{"compound": "NiRu", "space_group": "#123", "system": "lattice parameters set to NiCu values", "method": "revPBE", "softest optical mode frequency at q = 0 (negative if unstable) [cm⁻¹]": 203.5}
{"compound": "SnGeC14", "space_group": "#115", "system": "-0.5% isotropic strain within the (001) plane", "method": "DFT (r2SCAN)", "E(ε) − E(0) [meV per atom]": 0.871, "mean biaxial stress (tension positive) [GPa]": -3.466}
{"compound": "MgZrTa2O8", "space_group": "#8", "system": "+3% isotropic strain within the (001) plane", "method": "DFT (PBE)", "volume [A^3/atom]": 13.6}
{"compound": "TiS2 (titanium disulphide)", "system": "freestanding sheet", "method": "DFT-LDA", "softest optical mode frequency at q = 0 (negative if unstable) [cm⁻¹]": 193.8}